Computed values

Crystal; Symmetry; System; Functional; Result
PbGeSi2O8; No. 6; -; PBE; "ρ 6.441 g/cm^3; mean nearest-neighbor separation 1.861 Å; lattice parameter a 4.429 Å; unit-cell parameter b 2.914 Å; unit-cell parameter c 9.270 Å; lattice angle β of the conventional cell 90.06 deg"
Ga5N2P2As; I-4m2; -; PBEsol; "ρ 5.117 g/cm^3; mean nearest-neighbor separation 2.165 Å; lattice parameter a 3.624 Å; unit-cell parameter c 25.37 Å; d_avg (Ga site to first-shell neighbours) 2.183 Å"
AgAs; No. 194; -; PBEsol; "ρ 7.828 g/cm^3; mean nearest-neighbor separation 2.706 Å; lattice parameter a 4.042 Å; unit-cell parameter c 5.481 Å; ⟨d⟩ from the Ag site to its 8 NNs 2.715 Å"
SnMgO2; No. 99; -; PBE+D3(BJ); "ρ 4.262 g/cm^3; mean nearest-neighbor separation 2.054 Å; lattice parameter a 3.854 Å; unit-cell parameter c 4.590 Å; ⟨d⟩ from the Mg site to its 4 NNs 2.002 Å"
NaLaHf2O6; No. 38; initial symmetry: Cm (No. 8); PBE; "ρ 7.329 g/cm^3; mean nearest-neighbor separation 2.141 Å; lattice parameter a 8.278 Å; unit-cell parameter b 5.768 Å; unit-cell parameter c 5.835 Å; closest interatomic contact involving hafnium 2.033 Å"
CsBiF4; R-3m; -; r2SCAN; "ρ 5.840 g/cm^3; mean nearest-neighbor separation 2.429 Å; lattice parameter a 4.194 Å; unit-cell parameter c 23.40 Å; ⟨d⟩ from the Cs site to its 8 NNs 3.069 Å"
Sr2NbTiO6; No. 123; -; PBEsol; "ρ 5.511 g/cm^3; mean nearest-neighbor separation 2.121 Å; lattice parameter a 3.961 Å; unit-cell parameter c 7.911 Å; ⟨d⟩ from the Nb site to its 6 NNs 1.985 Å"
K2TeCl3I3; No. 160; -; PBEsol; "ρ 3.423 g/cm^3; mean nearest-neighbor separation 2.891 Å; lattice parameter a 7.939 Å; unit-cell parameter c 18.47 Å; ⟨d⟩ from the K site to its 12 NNs 3.897 Å"